Simulation summary

formula  space group  method  result
InGaNAs  P3m1, no. 156  PBEsol  density of states at the Fermi level 0.342 states/eV per atom; mean Fermi velocity 4.482 10⁵ m/s
1T-titanium diselenide  -  rev-vdW-DF2  bulk modulus 40 GPa